First-principles data

Crystal; Space group; Case; Functional; Highest power factor over relaxation time (with a coefficient of at least 100 microvolt per K, 300 K) [×10¹⁰ W/(m K² s)]; Highest power factor over relaxation time (with a coefficient of at least 100 microvolt per K, 600 K) [×10¹⁰ W/(m K² s)]
monoclinic ordered CdGeAs1.5P0.5; C2; positive charge carriers (holes); HSE06+SOC; 4.9; 25